DFT results

Q: What does PBEsol give for a random distribution of B on the C sublattice of cubic TaC (tantalum carbide) (space group Fm-3m) (24% of C sites, equivalent to 12.0 per 100 total lattice sites)?
A: The typical dNN(B–B) is 3.16 Å, the typical dNN(B→C) is 3.15 Å, the typical dNN(B→Ta) is 2.24 Å, the typical dNN(C–C) is 3.14 Å, the typical dNN(C→Ta) is 2.22 Å and the typical dNN(Ta–Ta) is 3.13 Å.

Task: estimate the r2SCAN+rVV10 result for a free-standing (100) film of 5 cation layers cut from rock salt (Fm-3m) MgO (bare) (remark: not checked against measurements).
Answer: effective co-ordination number of cation layer 1, counting inwards from each face and averaging the two 5.0, effective co-ordination number of cation layer 2, counting inwards from each face and averaging the two 6.0 and effective co-ordination number of cation layer 3, counting inwards from each face and averaging the two 6.0

Q: What does r2SCAN+rVV10 give for an inhibitor layer of phenol (bound by phenol → C6H5O* + ½ H2) on bare Cu(111) (1.48 nm² cell) (remark: this method missed its lab check on layers' densities and losses)?
A: The ΔE per molecule added, θ = 0 → 0.7 nm⁻² is -0.79 eV, the ΔE per molecule added, θ = 0.7 → 1.3 nm⁻² is -0.85 eV, the ΔE per molecule added, θ = 1.3 → 2 nm⁻² is -0.80 eV, the ΔE per molecule added, θ = 2 → 2.7 nm⁻² is -0.61 eV, the ΔE per molecule added, θ = 2.7 → 3.4 nm⁻² is -0.66 eV and the ΔE per molecule added, θ = 3.4 → 4 nm⁻² is -0.52 eV.

Q: What does PBEsol + Boltzmann transport give for clean, atomically flat MnP-type NiSi(010) surface (surface unit cell of area 114 Å²) (remark: the same calculation in r2SCAN missed its lab check on pure metals)?
A: The diffuse scattering fraction 1 - p (0 for specular scattering) is 0.394, the surface-scattering contribution to the resistivity–thickness product per surface, thick-film limit, averaged over current directions is 8.56 μΩ cm nm, the excess resistivity × film thickness per surface, thick-film limit, for current flow along [100] is 5.69 μΩ cm nm, the excess resistivity × film thickness per surface, thick-film limit, for current flow along [001] is 11.40 μΩ cm nm, the pre-relaxation diffuseness 1 - p of electron scattering (0 if perfectly specular) is 0.337 and the resistivity size-effect coefficient per surface, Δρ × t, thick-film limit, diffuse limit (p = 0) is 21.74 μΩ cm nm.

Task: estimate the B3LYP-D4/C-PCM with no outer waters result for aqueous [Zn(C2H3N3)(H2O)5]²⁺ (octahedral, singlet, ligand bound by 1 ring N, protonated at ring N; ligand, in any protonation state: 1,2,4-triazole).
Answer: highest vibrational wavenumber in the harmonic approximation 3827 cm⁻¹

Task: estimate the r2SCAN result for an O atom (bonded to 3 In and 1 Zn; 3.35 Å from the defect) at interstitial H (charge -1; as H on metal; nearest metals Zn at 1.6 Å, Zn at 1.7 Å, Zn at 3.0 Å, Ga at 3.1 Å and Zn at 3.2 Å) in amorphous InGaZnO4 (a-InGaZnO4) (remark: not checked against measurements; a learned potential made the glass; usually not the lowest form at this charge; without the cell's charged background, about 0.2 eV higher per unit of positive charge; with the core hole its sign may differ).
Answer: initial-state O 1s core-level shift (CLS) from the mean O binding energy in the defect-free film -0.05 eV and initial-state contribution to the O 1s binding energy shift, referenced to the same atom with no defect present -0.15 eV

Q: What does DD-RSH-CAM give for the point defect Ru_B in hexagonal boron nitride?
A: The nearest-neighbour distance dNN of Ru (neighbour: N), charge +2 is 1.81 Å, the Δr(Ru) from the lattice site, q = +2 is 1.04 Å, the nearest-neighbour distance dNN of Ru (neighbour: N), charge +1 is 1.84 Å, the Δr(Ru) from the lattice site, q = +1 is 1.10 Å, the nearest-neighbour distance dNN of Ru (neighbour: N), charge 0 is 1.89 Å and the Δr(Ru) from the lattice site, q = 0 is 1.15 Å.

Task: estimate the ωB97M-V//ωB97X-D3(BJ) result for gaseous Ti(NH2)3⁺ (cation of: triamidotitanium).
Answer: 2S+1 (ground state) 1

Task: estimate the PBEsol result for the solute element Si at the (0001)-oriented free surface of hexagonal Ru (ruthenium) (space group P6_3/mmc) (unreconstructed stepped (01-19) surface, terraces averaging 10.5 Å in width between alternating A- and B-type steps, Si adatom bound to the A-type step (close-packed, square microfacet), 1 Si per 8.1 Å of step length).
Answer: height relative to the unrelaxed step edge -0.30 Å, lateral offset from the unrelaxed step edge toward the lower terrace 2.07 Å and shortest Si-Ru interatomic distance 2.40 Å

Q: What does PBEsol (partly with r2SCAN force constants) + T-matrix and Boltzmann transport give for the N vacancy in 2H-aluminum nitride (q = +1, without phonon-carrier scattering, orientational average) (remark: the same calculation in r2SCAN missed its lab check on dopants that give free carriers; the defect's scattering is probably a little low; a lower structure may have been missed; this charge state may not be the stable one)?
A: The lattice thermal conductivity κL (300 K, 1e17 defects/cm³) is 312 W/mK, the lattice thermal conductivity κL (300 K, 1e18 defects/cm³) is 308 W/mK, the lattice thermal conductivity at 300 K for a defect concentration of 1 × 10¹⁹ cm⁻³ is 275 W/mK, the phonon thermal conductivity at 300 K and a defect density of 1 × 10²⁰ cm⁻³ is 167 W/mK and the κph (T = 300 K, n_def = 1 × 10²¹ cm⁻³) is 64.9 W/mK.

Q: What does one-shot HSE06 on r2SCAN+rVV10 orbitals and geometries give for a vacuum-separated ZrO2 (001) slab containing 6 cation layers and constructed from the monoclinic structure (space group P21/c) (27 Å² surface cell, 2 O swapped for NH on each of the top and bottom faces) (remark: not checked against measurements; sensitive to the arrangement of H; the k-mesh can miss a band edge)?
A: The ionisation energy (mean of both faces) is 6.13 eV, the electron affinity E_vac − EC (avg. of both sides) is 1.65 eV and the calculated bandgap energy (counting any surface states) is 4.48 eV.

Q: What does r2SCAN give for the point defect H_i in alpha-quartz germanium dioxide (space group P3_121) (remark: this charge state isn't settled)?
A: The nearest-neighbour distance dNN of H (neighbour: O), charge +1 is 1.02 Å, the nearest-neighbour distance dNN of H (neighbour: O), charge 0 is 1.00 Å and the nearest-neighbour distance dNN of H (neighbour: Ge), charge -1 is 1.52 Å.

Task: estimate the ωB97M-V//ωB97X-D3(BJ) result for the gas-phase abstraction reaction of H atoms with WF5 to give WF4 and HF (remark: this method missed its lab check on transition metals' reaction enthalpies; strong spin-orbit coupling is left out).
Answer: H(products) − H(reactants) at 298 K -117.5 kJ/mol, ΔG_rxn (100 °C, 1 bar) -124.0 kJ/mol, ΔG_rxn (200 °C, 1 bar) -125.7 kJ/mol, ΔG_rxn (300 °C, 1 bar) -127.2 kJ/mol and ΔG_rxn (400 °C, 1 bar) -128.5 kJ/mol

Task: estimate the transition-state theory on r2SCAN+rVV10 result for the reaction N-H* + Hf(NMe2)4 → N-Hf(NMe2)3* + HNMe2 (Hf(NMe2)4 = tetrakis(dimethylamido)hafnium) at a full inhibitor layer of benzotriazole (bound by benzotriazole + NH2* → C6H4N3* + NH3; 3.4 per nm²), less one molecule per cell, on amorphous Si3N4 with 4.3 NH2 and 4.3 NH per nm² (1.16 nm² cell, gas at 10 Pa) (remark: not checked against measurements; its edge-sharing tetrahedra may be unusually reactive; one patch of a glass that a learned potential made; the slab has a lower form; with estimated vibrations).
Answer: log10 of the net turnover frequency in s⁻¹ at 150 °C, neglecting competing reactions -13.1, log10 of the net turnover frequency in s⁻¹ at 250 °C, neglecting competing reactions -11.9 and log10 of the net turnover frequency in s⁻¹ at 350 °C, neglecting competing reactions -11.0

Q: What does PBEsol give for hexagonal MoSn2 (space group P6_222) (r2SCAN-relaxed structure)?
A: The ρ₀λ product along a (constant mean free path approximation) is 24.7 ×10⁻¹⁶ Ω m², the c-axis ρ₀λ figure of merit in the constant-mean-free-path approximation is 50.5 ×10⁻¹⁶ Ω m² and the ρλ (constant λ, from direction-averaged σ) is 29.8 ×10⁻¹⁶ Ω m².

Task: estimate the RPBE//rev-vdW-DF2 result for CH3N(CH3)CH2CN(CH2)CH3* dissociation to CH3N(CH2)CCH2* + N(CH3)2* on NiSi2(111)-Si.
Answer: activation energy from the adsorbed reactant 0.52 eV